Computed values

According to r²SCAN shifted to the HSE06 gap, Sr2SnS5 (space group P2_12_12) has a refractive index at 589 nm (along a) of 2.66, a refractive index at 589 nm (along b) of 2.72 and a refractive index at 589 nm (along c) of 2.59.

At the HSE06 level, C14H14Cl2CoN4 (space group P2_1) shows a calculated band gap of 4.38 eV.

At the HSE06 level, Lu(OH)3 (space group R-3) shows a calculated band gap of 6.60 eV.

According to HSE06, C16H14CaN2O4 (space group C2/c) has a calculated band gap of 3.62 eV.

According to r²SCAN, LaPt2As2 (space group I4/mmm) has an absorption of a small sphere in water (400 to 700 nm) of 19 μm²/μm³ and an absorption of a small sphere in water (700 to 1350 nm) of 6.3 μm²/μm³.

At the r²SCAN+rVV10 level, C32H28CaO14PbS4 (space group C2/m) shows an electron mass (at 12° from the normal to the ab plane) of 2.0 m_e, an electron mass (along b) of 14 m_e and an electron mass (at 12° from a) of 21 m_e.

According to r²SCAN+U, Ba(VO)2(AsO4)2 (space group Cc) has a net moment of 0.00 μB/atom.

At the HSE06 level, InAlTeO6 (space group P-31c) shows a calculated least direct gap of 4.09 eV, a calculated band gap with spin-orbit coupling of 3.95 eV and a calculated least direct gap with spin-orbit coupling of 4.09 eV.